First-principles data

- LaNiAs (#194): r2SCAN wavelength of the reflectance dip 720 nm, dip reflectance 40 %
- ScNiRuIn (#216): r2SCAN wavelength of the reflectance dip 600 nm, dip reflectance 45 %